Within r2SCAN meta-GGA, Cu2 La3 Pt4 in No. 12 is found to have a nearest neighbours (Pt–Cu) of 2.48 Å and a nearest neighbours (La–Pt) of 3.12 Å.